{"formula": "Fe2Pt3PdNi2", "sg": "No. 25", "xc": "MACE-MPA-0 (machine-learned potential)", "lowest optical phonon at the zone centre (negative if imaginary) [cm⁻¹]": 88.88}
{"formula": "GeTiO4", "sg": "Cmmm", "xc": "SCAN", "lowest optical phonon at the zone centre (negative if imaginary) [cm⁻¹]": 148.8}
{"formula": "ScTaGa2As2", "sg": "No. 22", "xc": "SevenNet-l3i5 (machine-learned potential)", "lowest optical phonon at the zone centre (negative if imaginary) [cm⁻¹]": 67.68}
{"formula": "Co5Cu", "sg": "No. 187", "xc": "SevenNet-0 (machine-learned potential)", "lowest optical phonon at the zone centre (negative if imaginary) [cm⁻¹]": 41.58}